First-principles data

a vacancy of Mo in free-standing monolayer 2H-MoSe2
functional: rev-vdW-DF2
remark: such values missed their lab check
(-/2-) level relative to the valence band maximum: 1.71 eV
(-/2-) level's depth below the conduction band minimum: -0.22 eV
absolute (-1/-2) transition level (vacuum level = 0): -3.82 eV

Al SIA diffusion along the Σ3(112)[1-10] STGB of CsCl-type NiAl
functional: r²SCAN
remark: not checked against measurements; a path might leave an antisite behind; the defect's lowest form includes an antisite, and might come apart
minimum migration barrier over directions, relative to the bulk value: 0.62 eV
migration barrier in the easiest direction minus the bulk's, plus the segregation energy: -0.77 eV

bare Ta(110), etch step HBr(g) → Br (on 3 Ta) + H (on 3 Ta) (HBr breaking its H-Br bond), 1.23 nm² cell
functional: rev-vdW-DF2//r²SCAN+rVV10
remark: not checked against measurements
reaction energy relative to the separated reactants: -3.52 eV

4-layer WSe2 slab with stacking order AbA BcB CaC AbA, site order bottom to top, uppercase = anion, E_ext = D/ε0 along +z (up), fixed ions
functional: LDA
remark: not checked against measurements
clamped-ion out-of-plane polarizability per unit area over ε_0 (derivative of the potential step with respect to the field): 22.50 angstrom

third transition state in the aqueous oxidation of the Si-As bond of Si(OH)3-AsH2 (a cluster model of arsenic-doped silicon) by H2O2, 3 further explicit waters, etchant at 1 mol/L, multistep oxidation; at this point: As-O forms, Si-As breaks, O-O breaks and H transfer
functional: B3LYP-D4/C-PCM
Si–As(leaving group) distance: 2.519 angstrom
modulus of the imaginary frequency ωi: 340 1/cm

bare TiN(100) vs. a-HfO2, σ(OH) = 6.7 nm⁻², initial uptake of MoO2Cl2 after the inhibitor pyridine (100 Pa; a full layer wherever it stays), gas-phase precursor at a pressure of 10 Pa
functional: transition-state theory on r²SCAN+rVV10 (no better than guessing on published processes)
remark: this method missed its lab check on sticking probabilities; first steps on ideal surfaces, not a film's selectivity; one patch of a glass that a learned potential made; this approach missed its lab check on selectivity; uptake on TiN(100) is rough
log₁₀ of the uptake selectivity ratio, TiN(100) over HfO2, at 250 °C: -0.6

InP (F-43m) at 6.25% C occupancy of the In site (1.2×10²¹ C atoms per cm³), periodic array of neutral dopants, at the undoped r2SCAN+rVV10 lattice, site symmetry 3m, no spin-orbit coupling
functional: r²SCAN
remark: not checked against measurements; another form is close in energy, and other methods may prefer it; one dopant per cell can't show mixed charge states
number of free carriers each dopant contributes to the host bands: 0.00

amorphous InGaZnO4, O atom (bonded to 1 In, 1 Ga and 1 Zn; 2.86 Å from the defect) at interstitial H (charge -1; as H on metal; nearest metals Zn at 1.7 Å, Ga at 1.7 Å, Zn at 2.7 Å, Ga at 3.2 Å and Ga at 3.2 Å)
functional: HSE06 on r²SCAN geometries
remark: such values missed their lab check; a learned potential made the glass; usually not the lowest form at this charge
¹⁷O NMR quadrupolar coupling parameter C_Q: 4.97 MHz

methylated amorphous SiO2 with 2.8 Si-CH3/nm² and 1.4 OH/nm² (model of SiOCH), reaction O-H* + SiCl4 → O-SiCl3* + HCl, 1.45 nm² periodic slab model
functional: r²SCAN+rVV10
remark: this method missed its lab check on barriers; one patch of a glass that a learned potential made; the slab may have a lower form
Ea from the adsorbed state: 1.03 eV
transition-state energy relative to the separated reactants: 0.56 eV

wurtzite AlN (space group P63mc), Ni on Al's site, net spin 2 μB at charge +1 and 3 μB at charge 0
functional: DD-r²SCAN
(+/0) level relative to the valence band maximum: 0.53 eV
(+/0) level's depth below the conduction band minimum: 6.12 eV

amorphous indium gallium zinc oxide with an atomic ratio of In:Ga:Zn = 3:2:1, O atom (neighbours Ga at 1.90 Å (which has 4 O), In at 2.14 Å (5 O), In at 2.19 Å (6 O); 3.43 Å from the defect) at an O vacancy (charge +1; the missing O was bonded to 1 In, 1 Ga and 2 Zn; nearest metals Ga at 1.9 Å, Zn at 2.2 Å, Zn at 2.2 Å, In at 2.4 Å and In at 3.5 Å)
functional: r²SCAN
remark: not checked against measurements; a learned potential made the glass; it may ionize in a larger cell; this form is never the stable one in HSE06
¹⁷O isotropic hyperfine coupling constant: -71.0 MHz
¹⁷O hyperfine tensor eigenvalue closest to zero: -57.0 MHz
¹⁷O hyperfine principal value (intermediate in magnitude): -57.0 MHz
principal ¹⁷O HFCC (largest in magnitude): -100 MHz

LaPd2Al3 (space group P6/mmm), r2SCAN structure
functional: r²SCAN + Boltzmann transport with a constant mean free path
remark: this method missed its lab check; the bands' parts of the mean Hall coefficient nearly cancel, so unequal scattering could change even its sign
ordinary low-field Hall coefficient RH for B ∥ a at 295 K (negative for electrons): 0.227 ×10⁻¹⁰ m³/C
normal Hall coefficient at 295 K in a weak magnetic field parallel to c (negative for n-type conduction): 1.49 ×10⁻¹⁰ m³/C
direction-averaged ordinary low-field Hall coefficient RH at 295 K (negative for electrons): 0.648 ×10⁻¹⁰ m³/C

Ga-Zn-O in the amorphous phase (Ga:Zn at. ratio 1:1), Ga atom (neighbours O at 1.80, 1.84, 1.87 and 1.87 Å; nearest metal Zn at 2.93 Å; 4.58 Å from the defect) at an O vacancy (charge +1; the missing O was bonded to 2 Ga and 1 Zn; nearest metals Ga at 1.8 Å, Zn at 2.5 Å, Ga at 2.7 Å, Zn at 3.6 Å and Ga at 3.7 Å)
functional: LAK on r²SCAN geometries
remark: a learned potential made the glass; this form is never the stable one in HSE06
s-channel spin population in the atom's projector augmented-wave sphere: 0.003 electrons
spin-up minus spin-down p occupancy of the atom's PAW sphere: 0.004 electrons
d-orbital spin population in the atom's PAW sphere: 0.001 electrons

third transition state in the aqueous cleavage of the Zr-N bond of Zr(OH)3-NH2 (a cluster model of the oxidised surface of a nitride of Zr) by HF2⁻, 3 further explicit waters, etchant at 1 mol/L, a path on which the metal first binds the new group; at this point: Zr-N breaks
functional: B3LYP-D4/C-PCM
Zr–N(leaving group) distance: 3.111 angstrom
modulus of the imaginary frequency ωi: 101 1/cm

the transition state of the gas-phase ligand exchange TaI5 + SiH3N(CH3)2 → Ta(N(CH3)2)I4 + SiH3I, singlet path
functional: ωB97X-D3(BJ)
bond-forming Si···I distance: 2.57 angstrom
Mayer bond order of the incipient Si···I bond: 0.80

adatom of titanium on the D022-ordered Al3Ti(001) surface terminated by aluminum, unreconstructed surface, lowest-energy termination
functional: RPBE
remark: not checked against measurements; its lowest form is Ti on Al's site plus Al adatom; uses lower magnetic states in which it wasn't relaxed
300 °C effective formation energy referred to the bulk crystal at stoichiometry: 1.54 eV

β-Ga2O3, lithium–vacancy complex (Li_Ga–V_O), global-minimum configuration found for each charge state
functional: HSE06
remark: the supercell may bias an open shell's anisotropy; not checked against measurements
variation in defect formation energy with Fermi level at the top of the valence band, charge state +1, isotropic volume change of -1.5%: 49 meV
variation in defect formation energy with Fermi level at the top of the valence band, charge state +1, isotropic volume change of +1.5%: -62 meV
E_form(ε_biax = -2%) − E_form(ε_biax = 0), (001) plane, q = +1, EF = EV: 99 meV
E_form(ε_biax = +2%) − E_form(ε_biax = 0), (001) plane, q = +1, EF = EV: -116 meV
strain-induced shift in formation energy for charge state q = +1 with EF at the valence band maximum, uniaxial stress along [100], ε = -1%: -2 meV
strain-induced shift in formation energy for charge state q = +1 with EF at the valence band maximum, uniaxial stress along [100], ε = +1%: -4 meV

Zn(OH)(H2O)2-OGa(OH)2(H2O) in water, before any attack on the bond shown by the dash, its lowest tautomer has a proton moved
functional: ωB97M-V/SMD//B3LYP-D4
Wiberg bond order (WBO) of the zinc–oxygen bond to the leaving group: 0.14
IAO-derived charge of the zinc center: 1.56 e
charge of the departing O atom in the intrinsic atomic orbital basis: -0.97 e
energy of the highest occupied molecular orbital: -10.347 eV
ε_LUMO (orbital may be diffuse): 0.293 eV

4H-SiC (space group P63mc), Ni on Si's site, on the 2b site with 4 C neighbours at a mean 1.89 Å
functional: DD-RSH-CAM
distance between Ni and its nearest neighbor C in the +1 charge state: 2.00 angstrom
Ni displacement from the ideal lattice site, charge state +1: 0.09 angstrom
distance between Ni and its nearest neighbor C in the 0 charge state: 1.96 angstrom
Ni displacement from the ideal lattice site, charge state 0: 0.04 angstrom
distance between Ni and its nearest neighbor C in the -1 charge state: 1.97 angstrom
Ni displacement from the ideal lattice site, charge state -1: 0.00 angstrom

gaseous GeCl⁻, triplet, anion of: chlorogermylidyne radical
functional: ωB97X-D3(BJ)
zero-point energy: 0.018 eV
ω_harm: 289 1/cm

amorphous In-Ga-Zn oxide (In:Ga:Zn = 2:1:1), O atom (bonded to 4 In; 3.08 Å from the defect) at an O vacancy holding two H (charge +2; as one H on metal and a hydroxyl; the missing O was bonded to 3 In and 1 Zn; nearest metals Zn at 1.8 Å, In at 2.1 Å, In at 2.4 Å, In at 2.4 Å and Ga at 3.8 Å)
functional: r²SCAN
remark: not checked against measurements; a learned potential made the glass; without the cell's charged background, about 0.2 eV higher per unit of positive charge; with the core hole its sign may differ
initial-state O 1s core-level shift (CLS) from the mean O binding energy in the defect-free film: 0.25 eV
O 1s binding energy shift in the initial-state approximation, relative to the same atom without the defect: 0.18 eV

gas-phase reaction Al(CH3CH(CH3)O)(CH3)2 + HOSiH2OSiH2OH → Al(OSiH2OSiH2OH)(CH3CH(CH3)O)(CH3) + CH4, path: direct proton transfer from the second OH; second reactant: a molecular model of a pair of neighbouring silanols; surface modeled: silica
functional: ωB97X-D3(BJ)
TS entropy at 298 K and 1 bar relative to separated reactants (singlet pathway, step 1 of 2): -230.0 J/(mol K)
ZPE correction to the TS enthalpy relative to the isolated reactants (singlet surface, step 1 of 2): -0.8 kJ mol⁻¹

Ni3 Si2 (space group Cmcm, No. 63)
functional: optB88-vdW//rev-vdW-DF2
remark: not checked against measurements
Gibbs formation energy at 200 °C, harmonic phonons: -0.443 eV atom⁻¹
Gibbs formation energy at 300 °C, harmonic phonons: -0.445 eV atom⁻¹
Gibbs formation energy at 400 °C, harmonic phonons: -0.448 eV atom⁻¹

Ge-H cleavage reaction between the HF2⁻ anion and SiGe in aqueous media (cluster model: GeH(SiH3)F-H), associative pathway, 3 additional explicit waters, etchant concentration 1 mol/L
functional: ωB97M-V/SMD//B3LYP-D4
remark: this method missed its lab check
G_rel of the reactant complex (RC) at 25 °C, with the infinitely separated reactants set to zero: 14.2 kJ mol⁻¹
Gibbs free energy change for forming the intermediate adduct from the separated reactants at 25 °C: 13.8 kJ mol⁻¹
relative Gibbs energy of TS2 (Ge-H cleavage and H transfer, 25 °C, separated reactants = 0): 116.9 kJ mol⁻¹
G(product complex) − G(separated reactants) at 25 °C: -12.9 kJ mol⁻¹

silver at the (10-11)[1-210] symmetric tilt grain boundary in hcp ruthenium, one Ru atom replaced by solute per 0.66 nm² of GB, 1.9 Å from the boundary plane
functional: r²SCAN
remark: this method missed its lab check
dopant or impurity segregation energy, bulk Ru substitutional site as zero (negative if trapped): -0.24 eV

non-crystalline HfSiO4, reaction Si-O + H2 → Si-H + H-O of one molecule with one Si-O bond, single typical site: bond length 1.61 Å, Si under attack with 4 O neighbors, departing O with 2 Si neighbors and a bond angle of 136°
functional: PBE0-D3(BJ) on r²SCAN+rVV10 geometries
remark: a learned potential made the glass; the attacked bond doesn't fully break
theoretical band gap Eg of the simulation cell (Γ point, product): 6.49 eV

5-cation-layer free-standing R3 HfO2(111) slab, indexed on a 5.1 × 5.1 × 5.1 Å cell, with 4 H2O taken up on each face per 44 Å² cell, faces named by its polarization as cut
functional: one-shot HSE06 on r²SCAN+rVV10 orbitals and geometries
remark: not checked against measurements; the film left that phase as it relaxed, and what it became depends on the search; some molecules are loosely bound and turn easily; sensitive to the arrangement of H; the k-mesh can miss a band edge
surface ionization energy at the positive end of the polarization: 7.77 eV
IP on the negative side of the polarization: 6.30 eV

Ca,O-codoped wurtzite Al0.67Sc0.33N with 8.33% of the cation sites occupied by Ca and 8.33% of the anion sites by O, no applied stress, one quasirandom Al28Sc16Ca4N44O4 supercell, single-domain homogeneous reversal by way of the h-BN-type structure
functional: r²SCAN
remark: not checked against measurements
ΔEsw (switching barrier): 107.6 meV per formula unit
energy of the polarization-reversed state with respect to the starting state, for a fixed dopant arrangement: 14.4 meV per formula unit
c-axis spontaneous polarization, half the polarization change on switching: 100.0 μC/cm2

c-Si, germanium–vacancy pair (Ge_Si–V_Si), global-minimum configuration found for each charge state
functional: r²SCAN
remark: the spin is unsure
(+/0) level relative to the valence band maximum: 0.06 eV
pressure coefficient of the energy separation from the VBM up to the (+1/0) level: -69 meV/GPa
pressure coefficient of the depth of the (+1/0) charge transition level below the conduction band edge: 52 meV/GPa

an isolated pair of neutral N and Ar atoms, lowest electronic state found, positive if the Ar end is positive
functional: scalar-relativistic r²SCAN
permanent dipole moment (PDM) at R = 2.4 Å: 0.38 D
permanent dipole moment (PDM) at R = 2.6 Å: 0.22 D
permanent dipole moment (PDM) at R = 2.8 Å: 0.12 D
permanent dipole moment (PDM) at R = 3 Å: 0.07 D

ZnO (wurtzite), Na content 4.17% and Al content 4.17% of cation sites, fully relaxed, single Zn44Na2Al2O48 SQS
functional: PBEsol
remark: not checked against measurements
piezoelectric coupling coefficient kt^2: 7.1 %

the reaction SiClCH2CHCH2* → SiCH2CHCH2* + Cl* on Si-terminated PtSi(011) (axes b < a < c)
functional: harmonic transition-state theory on rev-vdW-DF2
remark: this method missed its lab check on barriers; the barrier may be far too high, as the path may not begin at the reactant's lowest pose
log10 of the forward rate constant in s⁻¹ at 200 °C: 6.4
log10 of the forward rate constant in s⁻¹ at 300 °C: 7.5
log10 of the forward rate constant in s⁻¹ at 400 °C: 8.3
base-10 logarithm of the per-site reverse rate constant in s⁻¹ at 300 °C and unit coverages: 5.5